Q: What does r²SCAN give for strontium monoaluminate [#62] (P = 10 GPa)?
A: The maximum first-shell Sr–neighbour separation r_max is 2.554 Å and the volume change is -4.724 %.

Q: What does r²SCAN give for Ca3SrTe2S2 [#65] (biaxial ε_∥ = -1.5%, (001) plane)?
A: The maximum first-shell Sr–neighbour separation r_max is 3.126 Å and the lattice strain Δd/d_0 of the (001) planes is 0.925 %.

Q: What does r²SCAN give for AgPdSrBa [#38] (biaxial ε_∥ = +1%, (001) plane)?
A: The maximum first-shell Sr–neighbour separation r_max is 3.512 Å and the lattice strain Δd/d_0 of the (001) planes is -0.974 %.

Q: What does HSE06 give for NiSr2BaO4 [#15] (P = 2.5 GPa)?
A: The maximum first-shell Sr–neighbour separation r_max is 2.720 Å and the volume change is -2.843 %.

Task: estimate the r²SCAN result for strontium tin oxide [#63] (-0.8% [100] uniaxial strain).
Answer: maximum first-shell Sr–neighbour separation r_max 2.637 Å and mean strain normal to the load axis 0.135 %

Q: What does r²SCAN give for Al2Sr3As4 [#15] (P = 1.5 GPa)?
A: The maximum first-shell Sr–neighbour separation r_max is 3.951 Å and the volume change is -2.844 %.

Q: What does r²SCAN give for Ra2SrCaBr8 [C2/m] (+1% uniaxial strain along [010])?
A: The maximum first-shell Sr–neighbour separation r_max is 3.298 Å.

Task: estimate the HSE06 result for SrCaMgPAs [Cmc21].
Answer: maximum first-shell Sr–neighbour separation r_max 3.748 Å

Q: What does r²SCAN give for ZnAu2CaSr [#44] (+2% [001] uniaxial strain)?
A: The maximum first-shell Sr–neighbour separation r_max is 3.923 Å and the mean strain normal to the load axis is -0.486 %.

Q: What does r²SCAN give for Li2SrGeS2Se2 [#5] (biaxial ε_∥ = -2%, (001) plane)?
A: The maximum first-shell Sr–neighbour separation r_max is 3.349 Å and the lattice strain Δd/d_0 of the (001) planes is 1.486 %.

Task: estimate the HSE06 result for Bi3Sr6IBr2 [#12] (biaxial ε_∥ = +3%, (001) plane).
Answer: maximum first-shell Sr–neighbour separation r_max 3.599 Å and lattice strain Δd/d_0 of the (001) planes -3.054 %

Q: What does r²SCAN give for MgSr5O6 [#12] (biaxial ε_∥ = +1%, (100) plane)?
A: The maximum first-shell Sr–neighbour separation r_max is 2.705 Å and the lattice strain Δd/d_0 of the (100) planes is -0.659 %.